Computed values

We ran r2SCAN+D3(BJ) on Ag incorporated on the Mg sublattice in HgMgSi2P4 (space group #82) (1 in every 8 substituted) and found that its total spin moment per cell is 0.965 μB and its largest local magnetic moment (spin contribution) is 0.120 μB.